DFT results

| Compound | Symmetry | Case | Functional | Result |
|---|---|---|---|---|
| ThPdSn | F-43m | (100) surface | r2SCAN meta-GGA | E_surf 1.21 J/m² |
| KGe2TaO7 | P-31c, #163 | - | HSE06 hybrid DFT | calculated energy gap 5.93 eV |